Simulation summary

- tetragonal Sr2Pd3AuSn4 (P-4m2, tetragonal): r²SCAN imaginary part of the interband dielectric function at 0.5 eV 74, imaginary part of the interband dielectric function at 0.75 eV 40, imaginary part of the interband dielectric function at 1 eV 28, imaginary part of the interband dielectric function at 1.25 eV 24, imaginary part of the interband dielectric function at 1.5 eV 19, imaginary part of the interband dielectric function at 2 eV 9.4
- cubic Nb2VW (Fm-3m, cubic): r²SCAN imaginary part of the interband dielectric function at 0.5 eV 93, imaginary part of the interband dielectric function at 0.75 eV 56, imaginary part of the interband dielectric function at 1 eV 62, imaginary part of the interband dielectric function at 1.25 eV 35, imaginary part of the interband dielectric function at 1.5 eV 24, imaginary part of the interband dielectric function at 2 eV 24
- C14 Laves phase KNa2: r²SCAN imaginary part of the interband dielectric function at 0.5 eV 40, imaginary part of the interband dielectric function at 0.75 eV 12, imaginary part of the interband dielectric function at 1 eV 4.5, imaginary part of the interband dielectric function at 1.25 eV 2.2, imaginary part of the interband dielectric function at 1.5 eV 1.2, imaginary part of the interband dielectric function at 2 eV 0.58
- Pd4Au3Ge (I4/mmm): r²SCAN imaginary part of the interband dielectric function at 0.5 eV 63, imaginary part of the interband dielectric function at 0.75 eV 46, imaginary part of the interband dielectric function at 1 eV 44, imaginary part of the interband dielectric function at 1.25 eV 34, imaginary part of the interband dielectric function at 1.5 eV 23, imaginary part of the interband dielectric function at 2 eV 17
- monoclinic La4SnAs2Te (P2/m, monoclinic): r2SCAN+rVV10 imaginary part of the interband dielectric function at 0.5 eV 26, imaginary part of the interband dielectric function at 0.75 eV 20, imaginary part of the interband dielectric function at 1 eV 13, imaginary part of the interband dielectric function at 1.25 eV 10, imaginary part of the interband dielectric function at 1.5 eV 8.6, imaginary part of the interband dielectric function at 2 eV 7.9
- Ba3Au4In4 (Immm): r²SCAN imaginary part of the interband dielectric function at 3 eV 5.9, imaginary part of the interband dielectric function at 5 eV 5.7
- tetragonal Zr2PdPtCu2In2 (P-4m2, tetragonal): r²SCAN imaginary part of the interband dielectric function at 0.5 eV 3.1, imaginary part of the interband dielectric function at 0.75 eV 14, imaginary part of the interband dielectric function at 1 eV 38, imaginary part of the interband dielectric function at 1.25 eV 31, imaginary part of the interband dielectric function at 1.5 eV 27, imaginary part of the interband dielectric function at 2 eV 14
- hexagonal Y3Ni2AuIn3 (P-62m, hexagonal): r²SCAN imaginary part of the interband dielectric function at 3 eV 12, imaginary part of the interband dielectric function at 5 eV 6.2
- tetragonal Co8Zn (I4/mmm, tetragonal): r²SCAN imaginary part of the interband dielectric function at 0.5 eV 92, imaginary part of the interband dielectric function at 0.75 eV 49, imaginary part of the interband dielectric function at 1 eV 35, imaginary part of the interband dielectric function at 1.25 eV 25, imaginary part of the interband dielectric function at 1.5 eV 26, imaginary part of the interband dielectric function at 2 eV 19
- trigonal VMoC (P3m1, trigonal): r²SCAN imaginary part of the interband dielectric function at 3 eV 22, imaginary part of the interband dielectric function at 5 eV 10
- HfCoRu2B (P4/mmm): r²SCAN imaginary part of the interband dielectric function at 3 eV 23, imaginary part of the interband dielectric function at 5 eV 12
- trigonal Hf3Rh2Ir (P-3m1, trigonal): r²SCAN imaginary part of the interband dielectric function at 3 eV 9.0, imaginary part of the interband dielectric function at 5 eV 14
- Ca2YPt3 (Cmmm): r²SCAN imaginary part of the interband dielectric function at 3 eV 5.6, imaginary part of the interband dielectric function at 5 eV 6.1
- monoclinic Y6SbAs2S3 (C2/m, monoclinic): r²SCAN imaginary part of the interband dielectric function at 3 eV 6.9, imaginary part of the interband dielectric function at 5 eV 7.2
- tetragonal La3Ir2B2N3 (I4/mmm, tetragonal): r²SCAN imaginary part of the interband dielectric function at 3 eV 11, imaginary part of the interband dielectric function at 5 eV 7.4
- orthorhombic Fe3B (Cmcm, orthorhombic): r²SCAN imaginary part of the interband dielectric function at 0.5 eV 66, imaginary part of the interband dielectric function at 0.75 eV 40, imaginary part of the interband dielectric function at 1 eV 31, imaginary part of the interband dielectric function at 1.25 eV 27, imaginary part of the interband dielectric function at 1.5 eV 24, imaginary part of the interband dielectric function at 2 eV 21